Simulation summary

Calculations on a sheet of MnC₂O₆ [R-3] (number of layers: 2) with LDA yield an ionization potential of 8.1 eV.

With HISS+SOC, we obtain for a sheet of ScSbSe₂Te [Cm] (1-layer) (remark: doubtful) an ionization potential of 5.2 eV.